Simulation summary

Task: estimate the r2SCAN+SOC result for the (110) surface of TaWMoSi6 (I4mm) (6.8 Å film).
Answer: calculated E_gap 0.00 eV

Task: estimate the r2SCAN+D3(BJ) result for silicon at the tungsten position in 2H-WS2 (P63/mmc) (1 out of 8).
Answer: calculated widest band gap in the vicinity of the Fermi level 0.864 eV and calculated electronic gap between occupied and empty levels 0.000 eV
In experiments on undoped WS2 (P63/mmc), the band gap is 1.3 eV (approximate).

Task: estimate the HSEsol result for ordered Rb0.5K2.5As (P3m1) (remark: doubtful).
Answer: directional harmonic mean hole mass ⟨1/m_h*⟩⁻¹ 1.737 m_0

Q: What does HSE06 give for the (100) facet of AgSbSe3 (C2/m) (d_slab = 13.6 Å) (remark: doubtful: it includes the strain energy of another functional's geometry)?
A: The surface formation energy is 0.28 J/m^2.

Q: What does SCAN give for a neutral Co-on-Si antisite in CaCo2SiP (I4mm) (25-atom cell)?
A: The electronic DOS in a window of about ±0.4 eV centered on the Fermi energy is 0.564 states/eV per atom.

Task: estimate the rev-vdW-DF2 result for the (11-20) surface of Sc2BiS (R-3m) (7.6 Å film).
Answer: calculated E_gap 0.00 eV

Task: estimate the r2SCAN result for ordered Mo0.25W0.75Pt2 (C2/m).
Answer: average distance d_avg from W to the 12 nearest atoms 2.776 Å and average distance d_avg from Mo to the 12 nearest atoms 2.777 Å

Task: estimate the PBEsol result for WInO4 (P21/c).
Answer: enthalpy of formation -1.87 eV/atom

Task: estimate the HSE06 result for neutral arsenic on the aluminum site (site 1 of 2) in In3Ga2Al2As7 (P1) (28 atoms/cell).
Answer: calculated widest band gap in the vicinity of the Fermi level 0.294 eV and calculated electronic gap between occupied and empty levels 0.294 eV

Task: estimate the HSE06 result for the neutral magnesium vacancy (site 3 of 3) in Ca6Mg5Al (C2/m) (24-atom cell, chemical potentials of the pure elements) (remark: doubtful: it includes the strain energy of another functional's geometry).
Answer: energy of formation 0.58 eV

Q: What does HSE06 give for Pb2Sn2S3Se (P4mm)?
A: The calculated electronic gap between occupied and empty levels is 0.214 eV.

Task: estimate the PET-MAD-S 1.6+D3(BJ) (machine-learned potential) result for BrI (Cmcm).
Answer: atomic volume 36.3 Å^3/atom

Task: estimate the LDA result for the (11-20) surface of TaVB4 (P6/mmm) (9.1 Å film).
Answer: electronic DOS in a window of about ±0.2 eV centered on the Fermi energy 0.392 states/eV per atom

Q: What does PBE0 give for a neutral Sr interstitial in NaSrVF6 (P312) (27-atom cell)?
A: The calculated widest band gap in the vicinity of the Fermi level is 3.816 eV, the total spin moment per cell is 8 Bohr magnetons and the largest local spin magnetic moment μ_spin is 2.272 Bohr magnetons.

Task: estimate the r2SCAN+rVV10+SOC result for the (100) surface of LaCuAuGe2 (I-4m2) (10.7 Å film).
Answer: vacuum work function 4.05 eV

Task: estimate the r2SCAN+SOC result for VMoC (P3m1).
Answer: electronic DOS in a window of about ±0.4 eV centered on the Fermi energy 0.488 states/eV per atom

Task: estimate the r2SCAN result for the (110) facet of Zr2MoAu (P4/mmm) (d_slab = 4.8 Å).
Answer: average nearest-neighbor distance 2.706 Å, separation of the film's two opposite outermost atomic planes 2.347 Å and min. internuclear distance 2.654 Å

Q: What does r2SCAN give for Ba3Au2Zn2P4 (P-3m1)?
A: The electronic DOS in a window of about ±0.4 eV centered on the Fermi energy is 0.146 states/eV per atom.

Task: estimate the HSE06 result for indium at the tungsten position in epsilon-W2C (1 out of 18).
Answer: electronic DOS in a window of about ±0.4 eV centered on the Fermi energy 0.388 states/eV per atom

Q: What does BEEF-vdW give for the (001) facet of CoNi2 (I41/amd) (d_slab = 20.7 Å)?
A: The electronic DOS in a window of about ±0.2 eV centered on the Fermi energy is 1.307 states/eV per atom, the spin polarisation near the Fermi level is -79.26 % and the largest local spin magnetic moment μ_spin is 1.965 Bohr magnetons.

Task: estimate the HISS result for the (11-20) facet of BaAgSi (P63/mmc) (d_slab = 10.9 Å).
Answer: vacuum work function 3.16 eV

Task: estimate the MS0 result for the (11-20) facet of VWAl (P3m1) (d_slab = 8.7 Å).
Answer: vacuum work function 4.52 eV

Task: estimate the vdW-DF-C09 result for the (11-20) facet of LiBaAlF6 (P312) (d_slab = 5.1 Å).
Answer: E_vac − E_CBM 1.42 eV

Task: estimate the r2SCAN result for TaNb2Si4Ge2 (P1).
Answer: polycrystalline transverse sound velocity 4.288 km/s and Debye characteristic temperature from elastic data 570.2 K

Task: estimate the AM05 result for rhodium at the niobium position in NbTe4 (C2/c) (1 out of 6) (remark: doubtful: it includes the strain energy of another functional's geometry).
Answer: substitution energy 2.26 eV

Task: estimate the r2SCAN result for palladium at the calcium position (10-fold site) in Ca3SiO (Imma) (1 out of 18).
Answer: substitution energy 1.91 eV

Q: What does r2SCAN give for a neutral Li interstitial in Ba2Zr6O13 (C2/m) (42-atom cell, from the pure elements)?
A: The energy of formation is 0.47 eV.

Task: estimate the PBEsol result for ZrIrCuGa (F-43m).
Answer: calculated E_gap 0.00 eV

Task: estimate the LDA result for ordered ZnSe0.25Te0.75 (Cm) (remark: doubtful: it includes the strain energy of another functional's geometry).
Answer: enthalpy of formation -0.42 eV/atom

Q: What does r2SCAN give for Zr5Ga3O (P63/mcm)?
A: The electronic DOS in a window of about ±0.4 eV centered on the Fermi energy is 0.551 states/eV per atom.

Task: estimate the WC result for neutral zirconium on the chromium site in C15 ZrCr2 (24 atoms/cell).
Answer: electronic DOS in a window of about ±0.4 eV centered on the Fermi energy 0.932 states/eV per atom

Q: What does HSE06 give for Nb2Ir2In (P4/mbm)?
A: The electronic DOS in a window of about ±0.4 eV centered on the Fermi energy is 0.402 states/eV per atom.